Simulation summary

When the (010) surface of ZrCoSi (Pnma) (7.6 Å film) is calculated with r2SCAN+rVV10, the E_vac − EF is 4.3 eV. When a tetragonal CoCu8(110) slab (I4/mmm) (slab thickness = 10.6 Å) is calculated with LDA, the E_vac − EF is 4.7 eV. We ran HSE06 on a trigonal TiNi3Zn2(10-10) slab (P-3m1) (slab thickness = 7.1 Å) and found that its E_vac − EF is 4.0 eV. When a tetragonal Y2Pd2Au(100) slab (P4/mbm) (slab thickness = 7.4 Å) is calculated with HSE06, the E_vac − EF is 3.2 eV. When a tetragonal TaVMo(100) slab (P4/nmm) (slab thickness = 6.2 Å) is calculated with PBEsol, the E_vac − EF is 3.9 eV. We ran HSE06 on the (110) surface of HfZr5In4 (P4/mmm) (8.8 Å film) and found that its E_vac − EF is 3.9 eV. When the (010) surface of IrPTe (Pmn21) (9.8 Å film) is calculated with r2SCAN, the E_vac − EF is 4.9 eV. When a tetragonal ZrCoPt2(100) slab (I4/mmm) (slab thickness = 7.8 Å) is calculated with r2SCAN, the E_vac − EF is 4.3 eV. When the (100) surface of Hf2Nb2CN2 (Imm2) (8.8 Å film) is calculated with r2SCAN, the E_vac − EF is 3.1 eV. We ran HISS on a cubic Nb3Cr(110) slab (Fm-3m) (slab thickness = 4.5 Å) and found that its E_vac − EF is 4.4 eV. We ran MVS on an orthorhombic La5CoAu2(010) slab (Pbam) (slab thickness = 18.6 Å) and found that its E_vac − EF is 2.6 eV. When a free-standing 2D crystal of orthorhombic CoSeBr (Pmmn) (number of layers: 2) is calculated with TASK, the E_vac − EF is 6.0 eV. We ran PBEsol on a trigonal Au2In6Sn(10-10) slab (P-3m1) (slab thickness = 12.1 Å) and found that its E_vac − EF is 4.1 eV. We ran PBEsol on a tetragonal Mg5Zr4(100) slab (I4/mmm) (slab thickness = 9.8 Å) and found that its E_vac − EF is 3.2 eV. When a tetragonal BaIrNiSi2(100) slab (I-4m2) (slab thickness = 8.0 Å) is calculated with PBEsol, the E_vac − EF is 3.2 eV. We ran SOGGA on a rhombohedral YNi2Cu(11-20) slab (R-3m) (slab thickness = 8.1 Å) and found that its E_vac − EF is 4.1 eV. We ran LDA on a tetragonal VPt(101) slab (P4/mmm) (slab thickness = 11.0 Å) and found that its E_vac − EF is 5.1 eV. When a monoclinic Tb2Fe2CSi2(010) slab (C2/m) (slab thickness = 7.8 Å) is calculated with PBEsol, the E_vac − EF is 4.0 eV. When a hexagonal Ca2YGa6(10-10) slab (P6/mmm) (slab thickness = 19.0 Å) is calculated with LDA, the E_vac − EF is 4.3 eV. When a trigonal Ta2MoCo9(0001) slab (P-3m1) (slab thickness = 12.4 Å) is calculated with r2SCAN, the E_vac − EF is 5.1 eV. When an orthorhombic TiWB2(110) slab (Amm2) (slab thickness = 5.5 Å) is calculated with PBEsol, the E_vac − EF is 4.5 eV. We ran r2SCAN+SOC on the (001) surface of SrIrIn2 (Cmcm) (16.1 Å film) and found that its E_vac − EF is 3.8 eV. We ran r2SCAN on a trigonal SrHfB2C2(11-20) slab (P-3m1) (slab thickness = 7.4 Å) and found that its E_vac − EF is 2.4 eV. When a rhombohedral dichromium carbide(11-20) slab (R-3m) (slab thickness = 4.1 Å) is calculated with r2SCAN, the E_vac − EF is 4.1 eV.